Hf(NEtMe)4 adsorbed on fluorinated bixbyite Y2O3(111), with 3.1 bridging F per nm², associative (non-dissociative) adsorption at 0.52 nm⁻² by r2SCAN+rVV10 -> min. d(N–Y), adsorbate N to surface Y 2.58 Å, min. d(Hf–O), adsorbate Hf to surface O 2.18 Å, largest Hf-N bond length change upon adsorption 0.129 Å, largest C-N bond length change upon adsorption 0.026 Å, maximum change in C–C bond length upon adsorption -0.011 Å